compound; symmetry; theory; result
RbNi2F6; Fd-3m, No. 227; r2SCAN+U; magnetic moment 0.3 μB/atom
Cu3Au3Ga; P6_3/m, No. 176; r²SCAN; "bare plasma frequency ω_pl 6.36 eV; rms Fermi velocity ⟨v_F²⟩^(1/2) 9.36 ×10⁵ m/s; ρ_0 × λ 11.9 ×10⁻¹⁶ Ω m²; minimum plasma frequency 5.55 eV; ω_p,max 7.73 eV; product of resistivity and electron mean free path along the most favourable axis 8.22 ×10⁻¹⁶ Ω m²"
NaCuBr4; P21/c; r2SCAN+SOC; "spin splitting of the valence band 0.00 meV; α (VB spin splitting) 0.00 eV Å; energy separation of the spin-split conduction bands 0.00 meV; CB spin-splitting coefficient α 0.00 eV Å"
Tl2PdBrCl3; Amm2, No. 38; r2SCAN+rVV10; electron band mass 0.86 m0
Rb6Au5Cl; C2/m, No. 12; r²SCAN; "E_above_hull 69 meV atom⁻¹; crystal binding energy relative to isolated atoms 2.48 eV atom⁻¹; density 5.17 g/cc; formation energy per atom including spin-orbit coupling -0.518 eV atom⁻¹"
Ca4YAg5; P4/mmm, No. 123; r²SCAN; bulk elastic modulus 44 GPa
Eu3YV4O16; C222, No. 21; r²SCAN; electron band mass 49.00 m0
NaPdUSe3; Cmcm, No. 63; r2SCAN shifted to the HSE06 gap; "a-axis refractive index at 589 nm 2.92; refractive index along the b axis at 589 nm 2.80; refractive index along the c axis at 589 nm 2.22"